Calculated properties

* H2O2 on an otherwise clean Rh(111) surface, adsorbed without dissociation, 1.01/nm²: rev-vdW-DF2 (remark: at best metastable, as a reacted form is lower in r2SCAN+rVV10) d_min(O_ads-Rh_surf) 2.20 Å